{"formula": "triclinic tin(II) pyrophosphate", "case": "electrons in the conduction band", "xc": "HSE06+SOC", "thermoelectric power at 300 K and a carrier density of 1e+18 cm⁻³ [μV K⁻¹]": -477, "thermoelectric power at 300 K and a carrier density of 1e+19 cm⁻³ [μV K⁻¹]": -283, "thermoelectric power at 300 K and a carrier density of 1e+20 cm⁻³ [μV K⁻¹]": -116, "thermoelectric power at 300 K and a carrier density of 1e+21 cm⁻³ [μV K⁻¹]": 8}